{"compound": "m-HfO2", "system": "substitutional nitrogen on the oxygen site next to substitutional silicon on the hafnium site, charge +2, spin 1/2, on the O site with 3 Hf at a mean 2.08 Å, about C1 symmetry, nucleus: Hf with 7 O at 2.03 to 2.28 Å, 4.37 Å from the atom with the most spin", "method": "PBEsol on HSE06 geometries", "site spin magnetisation (Voronoi-cell integration) [electrons]": 0.004}
{"compound": "4H-SiC", "system": "substitutional magnesium on the silicon site next to a carbon vacancy, 4H polytype, charge +1, spin 1/2, on the hexagonal site of Si and the quasi-cubic site of C, about C1 symmetry, nucleus: C with 4 Si at 1.88 to 1.89 Å, 2.91 Å from the atom with the most spin, the 3rd highest in isotropic coupling's size of 3 such", "method": "r2SCAN on HSE06 geometries", "site spin magnetisation (Voronoi-cell integration) [electrons]": 0.055}